crystal	symmetry	theory	ΔEf [eV/atom]	measured
K₂LiYH₅	P4/nmm	DFT (PBE)	-0.4	-
Fe₄Rh	R3̄m	r2SCAN meta-GGA	-0.1	-
KMnAsO₄	R3̄	r2SCAN meta-GGA	-1.8	-
NaTiMoO₄	P2/m	r²SCAN+U	-2.5	-
KIF₄	C2/m	PBE0	-1.9	-
Co3F7	P-1	r²SCAN+U	-2.2	-
Li2IBr	Pmc21	r²SCAN+rVV10	-1.5	-
Si₅As₃H	P3̄m1	r²SCAN+rVV10	0.0	-
Na₂CoNH₂	Immm	r2SCAN meta-GGA	-0.1	-
CsCrCl₃	Cmcm	r²SCAN+U+rVV10	-1.8	-
PtSi₂O₆	C2/m	r²SCAN+rVV10	-2.2	-
Pr₃SbTe₃	R3c	DFT (PBE)	-1.4	-
LiIrPtGa₄	P4/mmm	r2SCAN meta-GGA	-0.6	-
Hf₂VTe₂	I4/mmm	r²SCAN+rVV10	-0.6	-
GdIrPb	P-62m	r2SCAN meta-GGA	-0.6	-
MgB₂C₂	Pnnm	HSE06 hybrid DFT	-0.2	-
Mg₂NiCu	Fm3̄m	DFT (PBE)	-0.1	-
Sr₂As₂Te	I4/mmm	DFT (PBE)	-1.0	-
La2NiTiO6	R-3	r²SCAN+U	-3.2	-
Prussian blue analogue CsMnCr(CN)₆	-	r2SCAN meta-GGA	-0.1	-
Mn₇Ge₂	P3̄m1	DFT (PBE)	0.0	-
K2ZnSiO4	Pc	DFT (PBE)	-2.1	-
Cu2S	Cmcm	r²SCAN+rVV10	-0.2	Cu2S (P21/c): formation enthalpy = -19 kcal/mol (crystalline, from alpha sulfur)
Sr₂AsI₂	C2/m	r²SCAN+rVV10	-1.7	-